Within HISS, the P_Ge–V_Ge complex in zincblende Si0.5Ge0.5 (ordered alloy, total magnetic moment 1 μB for q = 0 and 0 μB for q = -1) (remark: the same atoms are lower as another defect; it has rearranged away from the named sites) is found to have a mass-weighted displacement ΔQ between the charge states (0/-1) of 6.62 amu^½ Å and a largest displacement of an atom between the charge states (0/-1) of 0.66 Å.
A Sn_Hf center in hafnon (hafnium silicate) (total magnetic moment 1 μB for q = -1 and 0 μB for q = -2) was studied in HSE06 (remark: one charge is never the lowest (negative U)), where its mass-weighted displacement ΔQ between the charge states (-1/-2) equals 2.13 amu^½ Å and its largest displacement of an atom between the charge states (-1/-2) equals 0.12 Å.
An Ag_Al center in α-alumina (total magnetic moment 1 μB for q = +1 and 2 μB for q = 0) was studied in HISS, where its mass-weighted displacement ΔQ between the charge states (+1/0) equals 1.37 amu^½ Å and its largest displacement of an atom between the charge states (+1/0) equals 0.11 Å.
Within HSE06, nitrogen vacancy (V_N) in the vicinity of the HfO2/GaN(0001) interface (d = 3.5 Å from interface 2 into GaN, (000-1) N-face of GaN abutting HfO2, NN: 4 Ga) (remark: one site in one model; this method missed its lab check; includes rebonding) is found to have a mass-weighted displacement ΔQ between the charge states (+1/-1) of 11.3 amu^½ Å.